the reaction Ir(acac)(CO)2* + H* → Ir(CO)2* + Hacac* on Ir(100), Hacac: acetylacetone (enol), acac: acetylacetonate by rev-vdW-DF2 (remark: this method missed its lab check; the saddle is only one stage's, and another may be higher; DFT didn't follow the whole path) => activation barrier from the separately adsorbed reactants 0.91 eV